Computed values

At the PBEsol level, the (100) surface of tetragonal LiMnPO$_{4}$ (lithium manganese(II) phosphate) [I-4] (9.7 Å thick layer) shows an electron affinity (EA) of 3.86 eV.